First-principles data

MgSc2SnSi (No. 26) | SCAN+rVV10 (remark: doubtful: it includes the strain energy of another functional's geometry) | heat of formation: -0.64 eV per atom
Ta3Ru3GeSi2 (No. 189) | DFT-PBEsol | heat of formation: -0.57 eV per atom